DFT results

| crystal | space group | functional | mean Y–neighbor distance (4 nearest neighbors) [Å] |
|---|---|---|---|
| LaYAg2O2 | Imma | DFT-r2SCAN | 2.222 |